First-principles data

PET-OMat-S (machine-learned potential) run on monoclinic Sn2HfGeN4 (Cm), shear strain of +3.6% between the [100] and [010] directions finished: strain energy per atom = 2.548 meV per atom, shearing stress (τ) = 1.440 GPa
DFT-r2SCAN run on monoclinic Ti2Ni2GeSi (P2_1/m), ε_biax = -1% in the (010) plane finished: strain energy per atom = 2.556 meV per atom, mean in-plane stress σ∥ (positive = tensile) = -3.000 GPa
GFN1-xTB (tight binding) run on GaAlP2 (R3m), +3% uniaxial strain along [1-100], other dimensions held finished: strain energy per atom = 7.523 meV per atom, σ (uniaxial, tension positive) = 3.571 GPa
PBE+D3(BJ) run on monoclinic Al6AsP2Sb3 (Cm), uniaxial strain ∥ [001]: -1.6% (remark: doubtful: it includes the strain energy of another functional's geometry) finished: strain energy per atom = -0.584 meV per atom
GFN1-xTB (tight binding) run on trigonal InGaPAs (P3m1), ε_biax = -2.4% in the (0001) plane finished: strain energy per atom = 11.29 meV per atom, mean in-plane stress σ∥ (positive = tensile) = -3.180 GPa
EAM (force field) run on rhombohedral CoNi2Cu2 (R3m), ε_biax = -0.5% in the (0001) plane finished: strain energy per atom = 0.614 meV per atom, mean in-plane stress σ∥ (positive = tensile) = -1.773 GPa
DFT-PBE run on monoclinic HfZrO4 (Pc), ε_biax = +1.5% in the (100) plane finished: strain energy per atom = 5.874 meV per atom, mean in-plane stress σ∥ (positive = tensile) = 5.435 GPa
PET-OMat-S (machine-learned potential) run on monoclinic Cd4S2SeTe (Cm), ε_biax = -1% in the (001) plane finished: strain energy per atom = 1.113 meV per atom, mean in-plane stress σ∥ (positive = tensile) = -0.620 GPa
SevenNet-0+D3(BJ) (machine-learned potential) run on orthorhombic Zn2Cd4SeTe5 (Pmm2), ε_biax = +0.8% in the (010) plane finished: strain energy per atom = 0.711 meV per atom, mean in-plane stress σ∥ (positive = tensile) = 0.458 GPa
PET-OMAD-S (machine-learned potential) run on Ta3NbWMo3 (Cmm2), +1% biaxial strain in the (001) plane, other dimensions held finished: strain energy per atom = 4.560 meV per atom, mean in-plane stress σ∥ (positive = tensile) = 4.401 GPa
DFT-PBEsol run on monoclinic Si2CGe (Cm), ε_biax = +2% in the (010) plane finished: strain energy per atom = 7.399 meV per atom, mean in-plane stress σ∥ (positive = tensile) = 4.189 GPa
MACE-MPA-0 (machine-learned potential) run on Mn2Fe3Pt4Ni3 (Amm2), +3% uniaxial strain along [001], other dimensions held finished: strain energy per atom = 11.68 meV per atom, σ (uniaxial, tension positive) = 8.803 GPa
DFT-PBE run on wurtzite InAs (P63mc), +1.5% biaxial strain in the (0001) plane finished: strain energy per atom = 3.810 meV per atom, mean in-plane stress σ∥ (positive = tensile) = 1.517 GPa
DFT-PBE run on Ca5Ge3H (I4/mcm), +6.75% shear strain between [100] and [001] finished: strain energy per atom = 10.30 meV per atom, shearing stress (τ) = 2.100 GPa
DFT-PBE run on triclinic Na4SnO4 (P-1), uniaxial strain ∥ [001]: -1% finished: strain energy per atom = 0.300 meV per atom, σ (uniaxial, tension positive) = -0.527 GPa
CHGNet 0.3.0+D3(BJ) (machine-learned potential) run on orthorhombic W3MoSe8 (Imm2), ε_biax = -1% in the (001) plane finished: strain energy per atom = 1.292 meV per atom, mean in-plane stress σ∥ (positive = tensile) = -1.148 GPa
MACE-MPA-0+D3(BJ) (machine-learned potential) run on CuPt-ordered Ga2PAs, uniaxial strain ∥ [11-20]: +1.5% finished: strain energy per atom = 1.597 meV per atom, σ (uniaxial, tension positive) = 1.577 GPa
PBE+D3(BJ) run on trigonal WMoS3Se (P3m1), shear strain of +2.25% between the [1-100] and [11-20] directions finished: strain energy per atom = 2.551 meV per atom, shearing stress (τ) = 2.023 GPa
DFT-PBEsol run on TaNbP2 (Imm2), -3% biaxial strain in the (010) plane, other dimensions held finished: strain energy per atom = 44.45 meV per atom, mean in-plane stress σ∥ (positive = tensile) = -15.87 GPa
DFT-PBEsol run on YBi2O4Cl (P4/mmm), +0.75% biaxial strain in the (110) plane finished: strain energy per atom = 0.774 meV per atom, mean in-plane stress σ∥ (positive = tensile) = 1.278 GPa
DFT-PBEsol run on anatase HfO2, shear strain of +3.6% between the [110] and [001] directions finished: strain energy per atom = 1.511 meV per atom, shearing stress (τ) = 0.986 GPa
PET-MAD-S 1.6 (machine-learned potential) run on rhombohedral MgZnO2 (R3m), +1.6% biaxial strain in (0001), no Poisson relaxation finished: strain energy per atom = 6.075 meV per atom, mean in-plane stress σ∥ (positive = tensile) = 4.927 GPa
rev-vdW-DF2 run on WMoS4, freestanding sheet, both in-plane lattice constants changed by +3% finished: strain energy per atom = 27.32 meV per atom, mean in-plane stress (σxx + σyy)/2 (negative in compression) = 4.716 N/m
TPSS run on tetragonal WMoO6 (P4/n), +1.5% biaxial strain in (001), no Poisson relaxation finished: strain energy per atom = 1.305 meV per atom, mean in-plane stress σ∥ (positive = tensile) = 2.978 GPa
PET-MAD-S 1.6 (machine-learned potential) run on orthorhombic Ta2AsP (Imm2), ε_biax = -1.5% in the (001) plane finished: strain energy per atom = 7.847 meV per atom, mean in-plane stress σ∥ (positive = tensile) = -5.229 GPa
PET-OMat-S+D3(BJ) (machine-learned potential) run on trigonal Ga5Al3Se8 (P3m1), ε_biax = -1% in the (0001) plane finished: strain energy per atom = 1.775 meV per atom, mean in-plane stress σ∥ (positive = tensile) = -1.206 GPa
DFT-PBEsol run on monoclinic InAlO3 (C2/m), uniaxial strain ∥ [001]: +4.5% finished: strain energy per atom = 14.77 meV per atom, σ (uniaxial, tension positive) = 9.101 GPa
DFT-PBEsol run on YScAlN3 (P3m1), +0.5% biaxial strain in the (0001) plane finished: strain energy per atom = 0.730 meV per atom, mean in-plane stress σ∥ (positive = tensile) = 2.251 GPa
SevenNet-l3i5 (machine-learned potential) run on Pb3ZrTi2O9 (P4mm), +1.5% biaxial strain in the (001) plane finished: strain energy per atom = 1.499 meV per atom, mean in-plane stress σ∥ (positive = tensile) = 1.026 GPa
rigid-ion Morse (force field) run on tetragonal perovskite BaTiO3, +2% biaxial strain in (110), no Poisson relaxation (remark: doubtful) finished: strain energy per atom = 12.04 meV per atom, mean in-plane stress σ∥ (positive = tensile) = 7.174 GPa
EAM (force field) run on tetragonal MgPd6Au (P4/mmm), ε_biax = +4.5% in the (110) plane finished: strain energy per atom = 36.94 meV per atom, mean in-plane stress σ∥ (positive = tensile) = 8.150 GPa
DFT-PBEsol run on monoclinic Ge2BiSbTe5 (Cm), +1.6% biaxial strain in (001), no Poisson relaxation finished: strain energy per atom = 4.805 meV per atom, mean in-plane stress σ∥ (positive = tensile) = 1.588 GPa